{"formula": "Zr4Al7B", "sg": "P-6m2", "xc": "DFT (r2SCAN)", "remark": "doubtful: the cell and its end members may not have kept one structure", "ΔE_mix vs. P6/mmm ZrB2 and P6/mmm ZrAl2 [meV atom⁻¹]": 155.9}